First-principles data

According to r2SCAN, the (11-20) surface of NaTaO3 (R3c) (8.2 Å film) has a CBM depth below vacuum of 3.43 eV.